We ran HSE12s on CoFe<sub>3</sub>Si<sub>4</sub> (R3) and found that its D(E) averaged from about 0.4 eV below to about 0.4 eV above E<sub>F</sub> is 0.248 states/eV per atom, its near-E<sub>F</sub> spin polarization is -28.85 % and its highest spin moment of any atom is 2.091 μB.
When Al<sub>7</sub>Ag<sub>2</sub>Mg<sub>3</sub> (R-3m) is calculated with r2SCAN+SOC, the D(E) averaged from about 0.4 eV below to about 0.4 eV above E<sub>F</sub> is 0.316 states/eV per atom.
When a neutral missing Ni atom (next to 6 Al and 2 Ti) in Al<sub>4</sub>Ni<sub>4</sub>CoTi (P1) (30-atom cell) is calculated with DFT-r2SCAN, the average outward displacement of the defect's nearest neighbors is -0.051 angstrom and the displacement d<sub>max</sub> of the most displaced host atom is 0.110 angstrom.
When a neutral missing Ru atom in PdRuLa<sub>2</sub> (Fm-3m) (32-atom cell) is calculated with r2SCAN+SOC, the D(E) averaged from about 0.4 eV below to about 0.4 eV above E<sub>F</sub> is 0.548 states/eV per atom.